Computed values

Crystal & Symmetry & System & Functional & Remark & Result \\
\hline
tetragonal ordered Hf₀.₂Zr₀.₈N & I4/mmm & (110) biaxial strain, ε = +2.25% & DFT-PBEsol & - & density of states within about 0.2 eV of the Fermi level 0.332 states/eV per atom; energy relative to the unstrained cell 22.03 meV/atom; mean in-plane stress, positive in tension 12.97 GPa \\
rhombohedral TaNb₂WC₄ & R3m & - & OFR2 & - & density of states within about 0.2 eV of the Fermi level 0.355 states/eV per atom \\
tetragonal RhCu₅ & P4/mmm & - & LDA (VWN) & - & density of states within about 0.2 eV of the Fermi level 0.683 states/eV per atom \\
tetragonal ScGa₂Al₂ & I4/mmm & - & revTPSS & - & density of states within about 0.2 eV of the Fermi level 0.457 states/eV per atom \\
β-molybdenum digermanide & I4/mmm & - & r2SCAN+SOC & - & density of states within about 0.2 eV of the Fermi level 0.157 states/eV per atom; mean Fermi velocity 4.214 10⁵ m/s \\
rhombohedral CaAu₄In₂Sn & R3̄m & - & HSEsol+SOC & doubtful: it relaxed to a cell whose proportions differ from the given one's by over 8% & density of states within about 0.2 eV of the Fermi level 0.311 states/eV per atom \\
hexagonal BaSn₂ & P6/mmm & - & WC & - & density of states within about 0.2 eV of the Fermi level 0.525 states/eV per atom \\
tetragonal BaPt₃Ge & I4mm & with the lattice vectors of BaAu₃Ge & MS-B86bl & - & density of states within about 0.2 eV of the Fermi level 0.634 states/eV per atom \\
PtMo2Se4Te2 & P3m1 & - & TM & - & density of states within about 0.2 eV of the Fermi level 0.339 states/eV per atom \\
WReSe₄ & - & sheet & rev-vdW-DF2 & - & density of states within about 0.2 eV of the Fermi level 0.385 states/eV per atom \\
trigonal HgMnSeTe & P3m1 & with the lattice vectors of HgZnSeTe & DFT-PBEsol & - & density of states within about 0.2 eV of the Fermi level 0.279 states/eV per atom; spin polarisation near the Fermi level -64.81 %; largest spin moment on one atom 4.296 μB \\
AlB2 & P6/mmm & -1% uniaxial strain along [1-100] & MS1 & - & density of states within about 0.2 eV of the Fermi level 0.127 states/eV per atom; energy relative to the unstrained cell 1.597 meV/atom; uniaxial stress, positive in tension -6.074 GPa \\
trigonal Zr₆C & P3̄1m & - & DFT-PBEsol & - & density of states within about 0.2 eV of the Fermi level 0.967 states/eV per atom; shear modulus (Hill average) 48.11 GPa; Young's modulus (Hill average) 125.5 GPa; elastic constant C11 178.0 GPa; elastic constant C12 69.37 GPa; elastic constant C13 73.07 GPa \\
HfPdCdAl & F-43m & - & DFT-PBEsol & - & density of states within about 0.2 eV of the Fermi level 0.360 states/eV per atom; mean Fermi velocity 6.511 10⁵ m/s; shear modulus (Hill average) 22.00 GPa; Young's modulus (Hill average) 62.61 GPa; elastic constant C11 143.5 GPa; elastic constant C12 132.1 GPa \\
orthorhombic ScHfAu₄Si₂ & Amm2 & - & r2SCAN-L & - & density of states within about 0.2 eV of the Fermi level 0.289 states/eV per atom \\
Zn2La & Fd-3m & - & DFT-PBEsol & doubtful: the average over energy may be far from the value at the Fermi level itself, and can even change the other way & density of states within about 0.2 eV of the Fermi level 0.470 states/eV per atom \\
Sr2InBi5 & I4/mmm & started as I4/mmm & r2SCAN+SOC & - & density of states within about 0.2 eV of the Fermi level 0.588 states/eV per atom \\
hexagonal elemental chromium (Cr) & P6₃/mmc & - & DFT (LDA) & - & density of states within about 0.2 eV of the Fermi level 1.591 states/eV per atom; mean Fermi velocity 2.593 10⁵ m/s \\
cubic CaLaAuCu & F4̄3m & - & HSEsol & - & density of states within about 0.2 eV of the Fermi level 0.531 states/eV per atom; mean Fermi velocity 5.939 10⁵ m/s \\
rhombohedral Na₄CuP₂ & R3̄m & - & DFT-PBEsol & - & density of states within about 0.2 eV of the Fermi level 0.497 states/eV per atom \\
rhombohedral Sc₂Rh₄ZnGe & R3̄m & - & HSEsol & - & density of states within about 0.2 eV of the Fermi level 0.101 states/eV per atom \\
monoclinic VReTe₄ & Cm & P = 4 GPa & optB86b-vdW & - & density of states within about 0.2 eV of the Fermi level 0.500 states/eV per atom \\
ScTa4Fe5 & P4/mmm & - & TPSS & - & density of states within about 0.2 eV of the Fermi level 0.664 states/eV per atom; spin polarisation near the Fermi level 66.68 %; largest spin moment on one atom 1.309 μB \\
tetragonal RuNi₂Pt₂Pd & P4/mmm & (001) biaxial strain, ε = -1% & SCAN+rVV10 & - & density of states within about 0.2 eV of the Fermi level 1.083 states/eV per atom; spin polarisation near the Fermi level -44.98 %; largest spin moment on one atom 0.905 μB \\
orthorhombic Pt₆Ag₂Zn & Fmmm & - & DFT-HSE06 & - & density of states within about 0.2 eV of the Fermi level 0.522 states/eV per atom \\
tetragonal SrRu₂Ga₂ & I4/mmm & - & PBEsol+SOC & - & density of states within about 0.2 eV of the Fermi level 1.066 states/eV per atom \\
Heusler MnCo₂Si & - & (111) biaxial strain, ε = -2% & DFT (LDA) & doubtful: the average over energy may be far from the value at the Fermi level itself, and can even change the other way & density of states within about 0.2 eV of the Fermi level 0.425 states/eV per atom; mean Fermi velocity 3.979 10⁵ m/s; spin polarisation near the Fermi level 31.81 % \\
tetragonal LaCo₂Zn₂ & I4/mmm & with the lattice vectors of LaPt₂Zn₂ & PBEsol+SOC & - & density of states within about 0.2 eV of the Fermi level 1.262 states/eV per atom; largest spin moment on one atom 1.055 μB; largest orbital moment on one atom, in size 0.138 μB \\
trigonal AsAlNSb & P3m1 & with the lattice vectors of InAlNSb & DFT-r2SCAN & - & density of states within about 0.2 eV of the Fermi level 0.306 states/eV per atom \\
orthorhombic IrCu₂Al₄ & Cmmm & - & HSEsol & - & density of states within about 0.2 eV of the Fermi level 0.192 states/eV per atom; Poisson's ratio (Hill average) 0.240; longitudinal speed of sound in a polycrystal 6.228 km/s; transverse speed of sound in a polycrystal 3.642 km/s; elastic Debye temperature 497.1 K \\
tetragonal Co₂Pt₄AuCu & P4mm & (110) biaxial strain, ε = -3% & DFT-PBEsol & - & density of states within about 0.2 eV of the Fermi level 0.901 states/eV per atom; spin polarisation near the Fermi level -46.34 %; largest spin moment on one atom 1.946 μB; energy relative to the unstrained cell 23.12 meV/atom; mean in-plane stress, positive in tension -9.433 GPa \\
trigonal HfTaSnTe₆ & P3m1 & [112̄0] axis strained uniaxially by +2% & rev-vdW-DF2 & - & density of states within about 0.2 eV of the Fermi level 0.588 states/eV per atom; energy relative to the unstrained cell 2.086 meV/atom; uniaxial stress, positive in tension 1.124 GPa \\